Calculated properties

Q: What does HSE give for the (010) surface of Bi4SeTe5 (C2/m) (6.5 Å film) (remark: doubtful)?
A: The work function is 4.17 eV.

Q: What does r2SCAN+rVV10 give for an Au-for-Mg substitution in wolframite-type magnesium wolframate (1/4 substitution)?
A: The total spin magnetic moment of the cell is 1 μ_B and the maximum site-projected spin moment is 0.515 μ_B.

Task: estimate the HSE result for HfTi5C3 (C2/m).
Answer: near-Fermi-level density of states (DOS, window half-width ≈ 0.4 eV) 0.430 states/eV per atom

Task: estimate the HSE result for the (110) surface of CrIr2Zn (P4/mmm) (9.6 Å film).
Answer: calculated E_gap 0.00 eV

Q: What does GAM give for RbY2TlS4 (P-6m2)?
A: The direction-averaged hole mass m_h (harmonic mean) is 1.034 m_0.

Task: estimate the r2SCAN+rVV10 result for a W-for-Bi substitution in Bi4Si3O12 (bismuth orthosilicate) (I-43d) (1/8 substitution) (remark: doubtful: the result may have an error that comes from the set-up or the analysis).
Answer: maximum site-projected spin moment 1.562 μ_B

Task: estimate the MACE-MPA-0 (machine-learned potential) result for an Ag-for-Rh substitution in HfZrMoRh (P4mm) (1/8 substitution).
Answer: ΔE_sub 1.62 eV

Q: What does GGA-PBEsol give for Au2Al (Fmmm) (remark: doubtful)?
A: The c is 8.744 Å.